Calculated properties

ωB97M-V//ωB97X-D3(BJ) gives the gas-phase dissociative ionization e⁻ + SbMe2(tBu) → SbMe(tBu) + CH3⁺ + 2 e⁻ (remark: not checked against measurements) a 0 K thermochemical threshold energy of 12.27 eV.

CCSD(T)//ωB97X-D3(BJ) gives the gas-phase ion-pair formation e⁻ + SnH3(NHtBu) → SnH2(NHtBu)⁺ + H⁻ + e⁻ (remark: not checked against measurements) a 0 K thermochemical threshold energy of 8.87 eV.

CCSD(T)//ωB97X-D3(BJ) predicts that the gas-phase ion-pair formation e⁻ + Co(CO)(NO)(CNMe) → Co(CO)(NO)⁺ + CNMe⁻ (as loosely held pieces) + e⁻ (CNMe: methyl isocyanide) (remark: not checked against measurements; some of this molecule's thresholds have a large triples correction) has a 0 K thermochemical threshold energy of 9.48 eV.

CCSD(T)//ωB97X-D3(BJ) gives the electron-induced dipolar dissociation of gaseous SnCl3(NSi2H6) into Cl⁻ and SnCl2(NSi2H6)⁺ (remark: not checked against measurements) a 0 K thermochemical threshold energy of 7.99 eV.

r2SCAN-D4//ωB97X-D3(BJ) gives the gas-phase dissociative ionization e⁻ + CoCp(py) → Co(py)⁺ + Cp + 2 e⁻ (py: pyridine) (remark: not checked against measurements) a 0 K thermochemical threshold energy of 9.50 eV.

B2GP-PLYP-D3(BJ)//ωB97X-D3(BJ) predicts that the gas-phase dissociative electron attachment e⁻ + SeH(NEt2) → SeH + NEt2⁻ (remark: not checked against measurements) has a 0 K thermochemical threshold energy of 1.31 eV.

B2GP-PLYP-D3(BJ)//ωB97X-D3(BJ) gives the gas-phase dissociative electron attachment e⁻ + ScCl2(NEt2) → ScCl(NEt2) + Cl⁻ (remark: not checked against measurements) a 0 K thermochemical threshold energy of 1.91 eV.

ωB97M-V//ωB97X-D3(BJ) gives the gas-phase dissociative ionization e⁻ + Ti(SiH3)(NMe2)3 → Ti(NMe2)3 + SiH3⁺ + 2 e⁻ (remark: not checked against measurements) a 0 K thermochemical threshold energy of 10.37 eV.

ωB97M-V//ωB97X-D3(BJ) gives the gas-phase dissociative electron attachment e⁻ + MnCp(CO)(CNMe) → MnCp(CO)⁻ + CNMe (CNMe: methyl isocyanide) (remark: not checked against measurements; a ground state's spin is unsure; spin-contaminated) a 0 K thermochemical threshold energy of 0.54 eV.

PBE0-D3(BJ)//ωB97X-D3(BJ) predicts that the gas-phase dissociative ionization e⁻ + ScH(NEtMe)2 → ScH(NEtMe)⁺ + NEtMe + 2 e⁻ (remark: not checked against measurements) has a 0 K thermochemical threshold energy of 9.22 eV.

ωB97M-V//ωB97X-D3(BJ) gives the gas-phase dissociative ionization e⁻ + LaCl2(NHtBu) → LaCl2 + NHtBu⁺ (rearranged) + 2 e⁻ (remark: not checked against measurements) a 0 K thermochemical threshold energy of 9.00 eV.

r2SCAN-D4//ωB97X-D3(BJ) predicts that the gas-phase dissociative electron attachment e⁻ + CoCp(SMe2) → CoCp⁻ + Me2S (remark: not checked against measurements; a structure keeps a stray imaginary mode) has a 0 K thermochemical threshold energy of 0.72 eV.

ωB97M-V//ωB97X-D3(BJ) gives the gas-phase dissociative electron attachment e⁻ + PdMe2(PMe3) → PdMe(PMe3)⁻ + CH3 (remark: not checked against measurements) a 0 K thermochemical threshold energy of 0.62 eV.

ωB97M-V//ωB97X-D3(BJ) gives the gas-phase dissociative ionization e⁻ + NbPhCl4 → NbCl4⁺ + Ph + 2 e⁻ (remark: not checked against measurements) a 0 K thermochemical threshold energy of 9.92 eV.

B2GP-PLYP-D3(BJ)//ωB97X-D3(BJ) gives the gas-phase dissociative ionization e⁻ + Zr(OMe)4(NCMe) → Zr(OMe)4⁺ + MeCN + 2 e⁻ (NCMe: acetonitrile) (remark: not checked against measurements) a 0 K thermochemical threshold energy of 9.33 eV.

PBE0-D3(BJ)//ωB97X-D3(BJ) gives the gas-phase ion-pair formation e⁻ + Sn(hmds)(OH) → Sn(hmds)⁺ + OH⁻ + e⁻ (hmds: bis(trimethylsilyl)amido) (remark: not checked against measurements) a 0 K thermochemical threshold energy of 7.99 eV.

ωB97M-V//ωB97X-D3(BJ) gives the gas-phase ion-pair formation e⁻ + SeH(OSiMe3) → SeH⁻ + OSiMe3⁺ (rearranged) + e⁻ (remark: not checked against measurements) a 0 K thermochemical threshold energy of 6.51 eV.

r2SCAN-D4//ωB97X-D3(BJ) gives the gas-phase dissociative electron attachment e⁻ + Ge(OH)(iPr-amd) → Ge(iPr-amd) + OH⁻ (iPr-amd: N,N'-diisopropylacetamidinato) (remark: not checked against measurements) a 0 K thermochemical threshold energy of 2.37 eV.

B2GP-PLYP-D3(BJ)//ωB97X-D3(BJ) gives the gas-phase dissociative ionization e⁻ + AsCl2(OiPr) → AsCl2 + OiPr⁺ (rearranged) + 2 e⁻ (remark: not checked against measurements) a 0 K thermochemical threshold energy of 8.92 eV.

PBE0-D3(BJ)//ωB97X-D3(BJ) predicts that the gas-phase dissociative electron attachment e⁻ + NbCl5(py) → NbCl5⁻ + pyridine (py: pyridine) (remark: not checked against measurements) has a 0 K thermochemical threshold energy of -2.04 eV.

B2GP-PLYP-D3(BJ)//ωB97X-D3(BJ) gives the gas-phase dissociative electron attachment e⁻ + MgCp(OtBu) → Mg(OtBu) + Cp⁻ (remark: not checked against measurements) a 0 K thermochemical threshold energy of 1.70 eV.

B2GP-PLYP-D3(BJ)//ωB97X-D3(BJ) gives the gas-phase dissociative ionization e⁻ + TiCl3(NMe2) → TiCl3 + NMe2⁺ (rearranged) + 2 e⁻ (remark: not checked against measurements) a 0 K thermochemical threshold energy of 9.12 eV.

r2SCAN-D4//ωB97X-D3(BJ) predicts that the gas-phase dissociative ionization e⁻ + Co(CO)2(NO)(SMe2) → Co(CO)2(NO) + Me2S⁺ + 2 e⁻ (remark: not checked against measurements) has a 0 K thermochemical threshold energy of 9.77 eV.

r2SCAN-D4//ωB97X-D3(BJ) gives the gas-phase dissociative electron attachment e⁻ + SeH(NiPr2) → SeH + NiPr2⁻ (remark: not checked against measurements) a 0 K thermochemical threshold energy of 1.06 eV.

ωB97M-V//ωB97X-D3(BJ) predicts that the gas-phase dissociative ionization e⁻ + Te(NH2)(OtBu) → Te(OtBu)⁺ + NH2 + 2 e⁻ (remark: not checked against measurements) has a 0 K thermochemical threshold energy of 10.35 eV.

r2SCAN-D4//ωB97X-D3(BJ) gives the gas-phase dissociative ionization e⁻ + MnCp(CO)2(OH2) → Mn(CO)2(OH2) + Cp⁺ + 2 e⁻ (remark: not checked against measurements; the double hybrid and the other functionals disagree) a 0 K thermochemical threshold energy of 12.25 eV.

B2GP-PLYP-D3(BJ)//ωB97X-D3(BJ) gives the gas-phase dissociative electron attachment e⁻ + SeCl(OSiMe3) → Se(OSiMe3) + Cl⁻ (remark: not checked against measurements) a 0 K thermochemical threshold energy of -0.94 eV.

r2SCAN-D4//ωB97X-D3(BJ) gives the gas-phase dissociative electron attachment e⁻ + Zr(OMe)4(OMe2) → Zr(OMe)3(OMe2)⁻ (as loosely held pieces) + OCH3 (remark: not checked against measurements) a 0 K thermochemical threshold energy of 4.67 eV.

CCSD(T)//ωB97X-D3(BJ) predicts that the gas-phase dissociative ionization e⁻ + YH(NMe2)2 → Y(NMe2)2 + H⁺ + 2 e⁻ (remark: not checked against measurements) has a 0 K thermochemical threshold energy of 16.64 eV.

CCSD(T)//ωB97X-D3(BJ) gives the gas-phase ion-pair formation e⁻ + GaCl(NEt2) → Ga(NEt2)⁺ + Cl⁻ + e⁻ (remark: not checked against measurements) a 0 K thermochemical threshold energy of 6.28 eV.

r2SCAN-D4//ωB97X-D3(BJ) predicts that the gas-phase dissociative ionization e⁻ + ScCl2(OtBu) → ScCl(OtBu)⁺ + Cl + 2 e⁻ (remark: not checked against measurements) has a 0 K thermochemical threshold energy of 11.35 eV.

CCSD(T)//ωB97X-D3(BJ) predicts that the gas-phase dissociative electron attachment e⁻ + Sc(SiMe3)Cl2 → ScCl2⁻ + SiMe3 (remark: not checked against measurements; spin-contaminated) has a 0 K thermochemical threshold energy of 0.87 eV.